Calculated properties

Calculations on a Zn atom (bonded to 4 O at 1.93 to 2.07 Å) in amorphous ternary oxide containing gallium and zinc in a mole ratio of 5 to 1 (defect-free, quenched sample 4) with LAK on r²SCAN geometries (remark: such values missed their lab check; a learned potential made the glass) yield a quadrupole coupling C_Q of ⁶⁷Zn of 20.9 MHz.

Calculations on CH3CH2OH(a) → CH3CHOH(a) + H(a) on the Pt(111) facet with r²SCAN+rVV10//rev-vdW-DF2 (remark: not checked against measurements) yield a reaction energy (each species adsorbed separately) of -0.41 eV.

Calculations on Mg_3/GaAs(110) (clean surface) (lowest form found, unreacted with the surface) with GGA-PBEsol (remark: the same calculation in r2SCAN+rVV10 missed its lab check; may include a change of the surface itself; the flat form isn't level) yield a binding energy per atom against isolated adatoms (positive if bound) of 0.02 eV, an energy to detach one atom as an isolated adatom of 0.31 eV, an energy per atom relative to the bulk metal of 0.18 eV and a binding energy per atom against free atoms (positive if bound) of 1.54 eV.

Calculations on Re substituting for Al in corundum (aluminium oxide) (charge +4) with r2SCAN meta-GGA yield a Bader charge of O (mean over 3 atoms 1.8 Å from the defect's centre) of -1.18 e, a Bader charge of O (mean over 3 atoms 1.9 Å from the defect's centre) of -1.37 e, a Bader charge of Al (one atom 2.9 Å from the defect's centre) of 2.50 e, a Bader charge of Al (mean over 3 atoms 3.0 Å from the defect's centre) of 2.50 e, a Bader charge of O (mean over 3 atoms 3.2 Å from the defect's centre) of -1.66 e and a Bader charge of Al (mean over 2 atoms 3.4 Å from the defect's centre) of 2.51 e.

With GGA-PBEsol, we obtain for the band of the O-H stretch of hydrogen-bonded OH bonded to Si (one mode per cell) at the reacting site before the step Hf-O-H* + SiMe3(NMe2) → Hf-O-SiMe3* + HNMe2 (earlier: HfCl4 binds at O-H and loses Cl as HCl, then H2O replaces the grafted group's Cl with OH, releasing HCl (three times)) on α-cristobalite SiO2(101) with 4.9 single silanols per nm² (1.6 nm² cell) (remark: not checked against measurements; rough, from few k-points) an infrared intensity (per cell, summed over both in-plane directions) of 1800 km/mol.

With RPBE//r²SCAN+rVV10, we obtain for the (110) face of W carrying half a monolayer of O adatoms in threefold hollows with 2×1 periodicity, following adsorptive uptake of 21.2 F per nm² (1.13 nm² cell) (remark: a rebuilt layer, which a real surface needn't reach; r2SCAN+rVV10 missed its lab check on level shifts) a work function of 6.19 eV and a change in work function from the unmodified surface of 1.35 eV.

With r²SCAN on r²SCAN+rVV10 geometries, we obtain for the reaction Ga-O + H2 → Ga-H + H-O of one molecule with one Ga-O bond in amorphous Ga2O3 (at one 1.84 Å bond picked as typical, with the attacked Ga bonded to 5 O, and the leaving O to 3 Ga at angles of 99° and 129° to the bond) (remark: not checked against measurements; a learned potential made the glass; the search is unsure in glasses with a metal) an energy of the molecule beside the bond before it reacts (relative to the free gas and the empty glass) of 0.16 eV.

With r²SCAN+rVV10 on r²SCAN geometries, we obtain for cleavage along the (001) plane of NbAs (niobium monoarsenide) (space group I41md, No. 109) (NbAs-type structure, cut between atomic planes 1.97 Å apart, with Nb outermost on one side and As on the other) (remark: not checked against measurements; r2SCAN probably overstates the clean faces' magnetism; the clean faces are a reconstruction, which may need heat to form) a relaxed work of separation (both faces together, in the 1×1 cell) of 2.83 J/m².

With r²SCAN with HSE06 band edges + a polaron self-interaction correction, we obtain for Li substituting for Al in ordered In0.25Al0.75As (space group P-43m, No. 215) (an ordered alloy, in the growth that favours it most, with chemical potentials relative to the elements of -1.14 eV for Li and -1.23 eV for Al) (remark: not converged with the cell's size; not checked against measurements) a formation energy with Fermi level at valence band top (charge -1) of 2.35 eV.

Calculations on O2 adsorbed on bare β-Si3N4(10-10) (coverage 0.76 per nm², intact) with HSE06-D3//r²SCAN+rVV10 (remark: not checked against measurements; a bond of the surface opens) yield an adsorption energy (negative if bound) of -3.62 eV.

Calculations on SiHCl3 on bare C-type (bixbyite) In2O3(111) (coverage 0.56 per nm², intact) with HSE06-D3//r²SCAN+rVV10 (remark: not checked against measurements; at best metastable, as a reacted form is lower in r2SCAN+rVV10) yield an adsorption energy (negative if bound) of -1.55 eV.

Calculations on an ordered monolayer of the phosphonic acid C10H6F17O3P (R-PO(OH)2 → RPO3* + H2, R = 1H,1H,2H,2H-perfluorodecyl) on bare Ag(111) (2.78 molecules per nm², 1 per cell) with rev-vdW-DF2 (remark: this kind of calculation missed its lab check; such tilts were far too large) yield a tilt of the tails from the surface normal of 49 degrees.

With r²SCAN+rVV10//rev-vdW-DF2, we obtain for the reaction Al(C2H5)3Cl* + ZrCp2Cl* → Zr(C2H5)Cp2Cl* + Al(C2H5)2Cl* on Al-terminated D023-ZrAl3(110) (remark: the same calculation in rev-vdW-DF2 missed its lab check; the path's real top is probably higher; only an estimate, as no saddle converged) an activation barrier from the separately adsorbed reactants of 1.22 eV.

Calculations on Cr substituting for Zn in zincite (zinc monoxide) (charge +2, 2 unpaired electrons, no free-carrier scattering, averaged over directions) with r²SCAN + T-matrix and Boltzmann transport (remark: this method missed its lab check on dopants that give free carriers; the defect's scattering is probably a little low; leaves out scattering by the defect's spin or reorientation) yield a lattice thermal conductivity at 300 K (1e17 defects/cm³) of 48.1 W/(m K), a lattice thermal conductivity at 300 K (1e18 defects/cm³) of 47.9 W/(m K), a lattice thermal conductivity at 300 K (1e19 defects/cm³) of 46.3 W/(m K), a lattice thermal conductivity at 300 K (1e20 defects/cm³) of 36.4 W/(m K) and a lattice thermal conductivity at 300 K (1e21 defects/cm³) of 17.4 W/(m K).

Calculations on an O atom (of a hydroxyl; neighbours In at 2.10 Å (which has 5 O), In at 2.17 Å (5 O), In at 2.27 Å (6 O); H at 0.997 Å; 1.0 Å from the defect) at interstitial H (charge +1; as a hydroxyl; nearest metals In at 2.4 Å, In at 2.5 Å, Ga at 2.6 Å, In at 2.8 Å and In at 3.0 Å) in amorphous InGaZnO_x (In/Ga/Zn molar ratio 2/1/1) (1 eV broadening, energy scale calibrated to ZnO's measured peak) with r²SCAN with a full core hole (remark: not checked against measurements; a learned potential made the glass) yield a peak cross-section of the O K-edge absorption (1st of 2 peaks) of 1.15 Mb and a peak cross-section of the O K-edge absorption (2nd of 2 peaks) of 1.15 Mb.

Calculations on the wurtzite polymorph of AlN with As substituting for 2.08 of every 100 anions (stress-free, Al48N47As cell) with r²SCAN+rVV10 yield a volume per cation site of 21.11 Å³, a c/a ratio of 1.602 and a mean internal parameter u of 0.3817.

Calculations on the short-circuited Ni/o-Hf0.5Zr0.5O2/Ni heterostructure (polar Pca2_1 phase, all layers (001)-oriented) (4 cation planes thick, ordered alloy, fcc Ni strained to fit the film, abrupt single-domain model, polarization counted from cubic fluorite) with r²SCAN+rVV10 (remark: not checked against measurements; rough, as the film has no bulk-like middle) yield an out-of-plane zero-field polarization of the structure in the film's middle (counted from cubic fluorite) of 65.3 μC/cm² and an out-of-plane strain in the film's middle (relative to the bulk at the same in-plane lattice) of -1.9 %.

Calculations on the step RuCl4* → RuCl3* + Cl* on Cl-precovered CsCl-type RuSi(110) (Ru/Si termination, 6.2 Cl nm⁻²) (0.97 nm² cell) with harmonic transition-state theory on RPBE//rev-vdW-DF2 (remark: the saddle has no imaginary mode on a rigid slab; the surface itself rearranges; the layer rearranges into a higher form than its reference, and a lower one may exist; the search may have missed a lower arrangement of the layer; any barrier to entering the layer is left out; may be too fast, as any rise to the separated fragments isn't counted) yield a log10 of the reaction probability per collision from the gas (300 °C, if the layer doesn't block it) of -14.4.

With PW6B95-D3(BJ)//ωB97X-D3(BJ), we obtain for the gas-phase ligand exchange Ru(acac)2(CO)2 + AlH3 → RuH(acac)(CO)2 + AlH2(acac) (acac: acetylacetonate) (remark: not checked against measurements) a reaction enthalpy at 298 K of -203.7 kJ/mol.

With RPBE//rev-vdW-DF2, we obtain for Mo(PF3)6 adsorbed on Si-terminated tetragonal MoSi2(112) precovered with 3.6 CH3 per nm² (1.65 nm² cell) (remark: the same calculation in rev-vdW-DF2 missed its lab check on clean surfaces) an adsorption energy (negative if bound) of 0.35 eV and a change in adsorption energy from the clean surface (positive if weaker) of 0.02 eV.

Calculations on the elementary step SiH2Cl2* → SiH2Cl* + Cl* on the Co/Si-terminated CoSi(100) surface precovered by 1.3 iPr-amd nm⁻² (1.56 nm² cell, iPr-amd: N,N'-diisopropylacetamidinate) with harmonic transition-state theory on rev-vdW-DF2 (remark: this method missed its lab check on clean surfaces' barriers; it may split as it lands; the barrier may be too high, as the path starts above the reactants' lowest state) yield a log10 of the forward rate constant in s⁻¹ (200 °C) of 6.8, a log10 of the forward rate constant in s⁻¹ (300 °C) of 7.8 and a log10 of the forward rate constant in s⁻¹ (400 °C) of 8.6.

Calculations on the C-H pair (C_As–H_i) in cubic aluminium arsenide (charge -2, C2v symmetry, atom: the defect's H, with 2 Al as neighbours) with r2SCAN meta-GGA yield a bond angle Al-H-Al of 103 degrees.

Calculations on the reaction Ir(C2H4)2(acac)* → Ir(C2H4)(acac)* + C2H4* on Ir(111) precovered with 2.5 acac per nm² (1.61 nm² cell, acac: acetylacetonate) with harmonic transition-state theory on r²SCAN+rVV10//rev-vdW-DF2 (remark: the same calculation in rev-vdW-DF2 missed its lab check on clean surfaces' barriers; the barrier may be far too high, as the path may not begin at the reactant's lowest pose; may be too fast, as any rise to the separated fragments isn't counted) yield a log10 of the forward rate constant in s⁻¹ (200 °C) of -2.5, a log10 of the forward rate constant in s⁻¹ (300 °C) of -0.2, a log10 of the forward rate constant in s⁻¹ (400 °C) of 1.4 and a log10 of the reaction probability per collision from the gas (300 °C, if the layer doesn't block it) of -9.3.

With RPBE, we obtain for a single Mg adatom on Cu(110) (remark: the same calculation in r2SCAN+rVV10 missed its lab check on barriers) a hopping diffusion barrier in the easiest direction of 0.126 eV, a hopping diffusion barrier in the second easiest direction of 0.724 eV and a barrier for exchange with a surface atom of 0.205 eV.